DFT results

Calculations on an Al atom (bonded to 1 O at 1.92 Å, 1 C at 2.05 Å and 4 Ti at 2.76 to 3.00 Å; bonded to the added C; in the electrode's outer plane) at interstitial C (0.5 Å outside the electrode's outer plane) in a stack of (001)-oriented monoclinic HfO2 between (001)-oriented Ti3AlC electrodes with LAK ΔSCF on r2SCAN geometries (remark: atoms' shifts narrowly missed their lab check; one small model of the interface; the stack's own moments are left out; the frozen core made Al's shifts 12% off in test molecules) yield a shift in the aluminum 2p binding energy from its average in the interior of the electrode in the structure without the defect of 0.98 eV.
With r2SCAN ΔSCF on HSE06 geometries, we obtain for an Al atom (bonded to 4 O at 1.87 to 2.08 Å; 1.7 Å from the defect's centre; 5.1 Å into the amorphous Al2O3 from the interface) at an O vacancy (charge 0; 3.5 Å into the amorphous Al2O3 from the interface) in a stack of Al2O3-covered Ge(001) (remark: atoms' shifts narrowly missed their lab check; one small model of the interface; the frozen core made Al's shifts 12% off in test molecules) a ΔBE (Al 2p, same atom, with defect minus without) of -0.57 eV.
Calculations on a silicon–carbon defect pair (Si_Al–C_Al) in alpha-aluminum oxide (charge 0, atom: Al with 6 O at 1.86 to 2.19 Å and 1 C at 2.10 Å, 2.1 Å from the defect) with PBEsol ΔSCF on r2SCAN geometries (remark: such values missed their lab check, which had only other elements) yield an Al 2p core-level binding energy shift from the defect-free crystal of -0.19 eV.
Calculations on a hydrogen–yttrium defect pair (H_i–Y_Al) in 2H-aluminum nitride (charge +1, atom: Al with 4 N at 1.85 to 1.98 Å, 2.1 Å from the defect) with HSE06 ΔSCF on r2SCAN geometries (remark: such values missed their lab check, which had only other elements) yield an Al 2p core-level binding energy shift from the defect-free crystal of 0.88 eV.
Calculations on an Al atom (bonded to 4 O at 1.71 to 1.81 Å; 1.9 Å from the defect's centre; 1.9 Å into the amorphous Al2O3 from the interface) at an O vacancy (charge +2; at the interface) in a stack of Al2O3/In0.5Ga0.5As(001) stack (cation-terminated substrate) with HSE06 ΔSCF (remark: atoms' shifts narrowly missed their lab check; one small model of the interface; the alloy is an ordered stand-in; the frozen core made Al's shifts 12% off in test molecules) yield a ΔBE (Al 2p, same atom, with defect minus without) of 1.11 eV.
Calculations on an Al atom (bonded to 3 N at 1.85 to 1.86 Å; 2.0 Å from the defect's centre; 3.5 Å into the Al0.25Ga0.75N from the interface at the N face (000-1) of GaN) at an N vacancy (charge +1; 4.1 Å into the Al0.25Ga0.75N from the interface at the N face (000-1) of GaN) in a stack of pseudomorphic Al0.25Ga0.75N on GaN(0001) with HSE06 ΔSCF (remark: atoms' shifts narrowly missed their lab check; one small model of the interface; the alloy is an ordered stand-in; the frozen core made Al's shifts 12% off in test molecules) yield a ΔBE (Al 2p, same atom, with defect minus without) of 0.82 eV.
Calculations on an Al atom (bonded to 6 O at 1.91 to 2.14 Å; 3.5 Å from the defect's centre; 4.6 Å into the amorphous Al2O3 from the other interface) at interstitial H (charge +1; 4.5 Å into the amorphous Al2O3 from the interface) in a stack of amorphous Al2O3 film on a β-Ga2O3(-201) substrate with PBEsol ΔSCF on HSE06 geometries (remark: atoms' shifts narrowly missed their lab check; one small model of the interface; the glass has partly ordered; includes a wider rearrangement of the stack; the frozen core made Al's shifts 12% off in test molecules) yield an Al 2p CLS vs. mean BE inside defect-free a-Al2O3 of 0.44 eV, an initial-state contribution to the Al 2p core-level shift relative to the mean line position inside defect-free amorphous Al2O3 of 0.59 eV and a final-state contribution to the Al 2p core-level shift relative to the mean line inside defect-free amorphous Al2O3 of -0.15 eV.